Calculations on YMg5Pd2 (Immm, #71) with DFT-r2SCAN yield an average atomic basin volume of yttrium from Bader analysis of 18.9 Å³, an average atomic basin volume of magnesium from Bader analysis of 10.6 Å³ and an average atomic basin volume of palladium from Bader analysis of 48.3 Å³.

With DFT-r2SCAN, we obtain for Cu4SiP8 (I4_1/a, #88) a C11 of 142 GPa, a C12 of 60.6 GPa, a C13 of 72.5 GPa, a C33 of 187 GPa, a C44 of 77.6 GPa and a C66 of 71.3 GPa.

Calculations on FeVF6 (R-3, #148) with r2SCAN+U yield an electron DOS mass m_de of 2.0 m_0, an effective density of states in the conduction band at 300 K of 7.1e+19 per cm³, an E(next same-spin CB) − E(lowest CB) of 0.24 eV, an energy separation to the opposite-spin conduction band minimum of 1.89 eV, an effective mass (holes) of 7.7 m_0 and a hole DOS effective mass of 16 m_0.

With DFT-r2SCAN, we obtain for Hf2GeSb (R3m) a volume-specific absorption cross-section σ_abs/V of a small sphere in H₂O (400–700 nm) of 11 μm²/μm³ and a volume-specific absorption cross-section σ_abs/V of a small sphere in H₂O (700–1350 nm) of 4.8 μm²/μm³.

Calculations on LaFeSiN (P4/nmm, #129) with DFT-r2SCAN yield a bulk modulus K of 137 GPa.

With DFT-r2SCAN, we obtain for Tl2Au4S3 (Pmmn, #59) an average net Bader charge per Tl atom of 0.59 e, an average net Bader charge per Au atom of 0.08 e and an average net Bader charge per S atom of -0.50 e.

With r2SCAN+rVV10, we obtain for YScC (C2/m, #12) an electric field gradient V_zz at C of 0.85 ×10²¹ V/m² and an electric field gradient asymmetry η at the carbon nucleus of 0.00.

With r2SCAN+U, we obtain for Ca3Mn(SO4)2(OH)6·3H2O (P6_3/mmc, #194) an electron DOS mass m_de of 20 m_0, an effective density of states in the conduction band at 300 K of 2.2e+21 per cm³, an E(next same-spin CB) − E(lowest CB) of 0.00 eV, an effective mass (holes) of 5.4 m_0, a hole DOS effective mass of 6.5 m_0 and an effective valence band density of states (300 K) of 4.1e+20 per cm³.